Computed values

| Crystal | Space group | System | Theory | Remark | Conduction-band effective mass [m_e] |
|---|---|---|---|---|---|
| Pb2Zn2SeTe3 | P3m1 | - | r²SCAN+rVV10 | - | 0.41 |
| monoclinic C₂H₆Zn | P2₁/c, monoclinic | - | HSE12 | doubtful | 1.30 |
| chalcopyrite magnesium germanium phosphide | - | +3% biaxial strain parallel to (001), zero out-of-plane strain | DFT-HSE06 | - | 0.36 |
| C2As2F12N2Te4 | P21/c | - | rVV10 | doubtful | 1.91 |